Calculated properties

When a (110)-oriented Heusler MnPd2In surface (d_slab = 6.7 Å) is calculated with HSE06 hybrid DFT, the work function is 4.3 eV. When a (100)-oriented Cu1 Pt1 Sc1 surface [I4mm, #107] (d_slab = 8.4 Å) is calculated with BEEF-vdW, the work function is 4.0 eV. We ran r2SCAN+D3(BJ)-ATM on Bi substituting for Se in a sheet of InGaSeTe (1 in 9) (remark: doubtful) and found that its work function is 5.7 eV. We ran HSE06 hybrid DFT on a (100)-oriented Mo4 W5 surface [C2/m, #12] (d_slab = 9.4 Å) and found that its work function is 3.9 eV. We ran r2SCAN+SOC on a (110)-oriented Cu3 Ru1 Y4 surface [P4/mmm, #123] (d_slab = 12.0 Å) and found that its work function is 3.4 eV. We ran v2-sregTM on a (11-20)-oriented Al1 N4 Nb1 W2 surface [P3m1, #156] (d_slab = 7.5 Å) and found that its work function is 3.7 eV. We ran r2SCAN meta-GGA on the (110) surface of V2Ir3Zn [P4/mmm] (7.9 Å film) and found that its work function is 5.0 eV. We ran r2SCAN meta-GGA on the (10-10) surface of Y2RuFe3 [P63/mmc] (13.1 Å film) (remark: doubtful) and found that its work function is 2.9 eV. We ran GGA-PBEsol on a (001)-oriented Mo5 Nb6 W1 surface [Immm, #71] (d_slab = 20.3 Å) and found that its work function is 4.6 eV. When the Br(F) defect in a sheet of titanium monofluoride (1/18 substitution) is calculated with GGA-PBEsol, the work function is 4.1 eV. We ran HSE12 on a (010)-oriented Nb1 Ta2 W3 surface [Cmmm, #65] (d_slab = 6.8 Å) and found that its work function is 4.9 eV. We ran HSEsol on a (100)-oriented B2 Hf1 Ni2 surface [I4/mmm, #139] (d_slab = 8.5 Å) and found that its work function is 4.4 eV. We ran HSE06 hybrid DFT on a (10-10)-oriented Al2 C1 Ga1 surface [P63/mmc, #194] (d_slab = 10.6 Å) and found that its work function is 4.1 eV. When a (100) surface slab of Ru2 Si2 Zr1 (with a thickness of about 8 Å, orientation given in the ordered crystal's own axes) is calculated with rMS-RPBEl, the work function is 4.6 eV. When P substituting for Se (site 1 of 2) in a sheet of Ge4SSe2Te (1 in 8) is calculated with GGA-PBEsol, the work function is 4.6 eV. When the (11-20) surface of VMoMnFeAl [R3m] (8.1 Å film) is calculated with OFR2, the work function is 4.8 eV. When a (010)-oriented C1 Co1 Cr2 surface [Pnma, #62] (d_slab = 9.7 Å) is calculated with mBEEF (remark: doubtful), the work function is 3.7 eV. We ran HISS+SOC on a (110)-oriented Sb1 Te1 Y2 surface [P4/mmm, #123] (d_slab = 18.3 Å) (remark: doubtful) and found that its work function is 3.1 eV. When a (10-10)-oriented In1 Pd2 Sr1 surface [P63/mmc, #194] (d_slab = 4.0 Å) is calculated with HISS, the work function is 2.9 eV. When the (100) surface of ZrIn2Ga [I4/mmm] (8.2 Å film) is calculated with WC, the work function is 4.2 eV. We ran GGA-PBEsol on a (010)-oriented Ge1 N2 Sr6 surface [C2/m, #12] (d_slab = 7.9 Å) and found that its work function is 2.5 eV. We ran v2-sregTM on the (100) surface of Ba2As [I4/mmm] (12.3 Å film) and found that its work function is 2.4 eV. We ran r2SCAN+D3(BJ) on a free-standing 2D crystal of As1 Cl1 Se1 [P3m1, #156] (3L) (remark: doubtful) and found that its work function is 4.0 eV. We ran r2SCAN meta-GGA on a (11-20) surface slab of La2 Zn2 Zr3 (thickness t ≈ 8 Å (ordered-cell indices), Y substitution at the outermost La sites) and found that its work function is 3.5 eV. We ran DFT-LDA on a (11-20)-oriented Mo3 Ti2 surface [R-3m, #166] (d_slab = 13.2 Å) and found that its work function is 5.0 eV. We ran DFT-LDA on a (10-10)-oriented Pd2 Rh1 Sn3 Y3 surface [P-62m, #189] (d_slab = 13.0 Å) and found that its work function is 3.1 eV. When a (10-10)-oriented In1 Pt4 Sc3 surface [R-3m, #166] (d_slab = 4.0 Å) is calculated with r2SCAN+SOC, the work function is 3.5 eV. We ran r2SCAN+SOC on a (11-20)-oriented As1 La2 Pd2 Si1 surface [P-6m2, #187] (d_slab = 6.4 Å) and found that its work function is 3.5 eV. When a (101)-oriented N1 Nb1 Zr1 surface [P4/nmm, #129] (d_slab = 9.1 Å) is calculated with r2SCAN meta-GGA, the work function is 3.9 eV. We ran BEEF-vdW on a (100)-oriented Cu8 In1 surface [I4/mmm, #139] (d_slab = 15.5 Å) and found that its work function is 4.5 eV. We ran WC on the (0001) surface of ScPd2In2 [P-3m1] (16.4 Å film) and found that its work function is 4.1 eV. We ran rev-vdW-DF2 on a (001)-oriented Sb5 Se8 surface [F-43m, #216] (d_slab = 17.5 Å) (remark: doubtful: the cells may differ in a second way, such as a distortion that only some of them made, so their differences needn't come from the stated change) and found that its work function is 4.9 eV.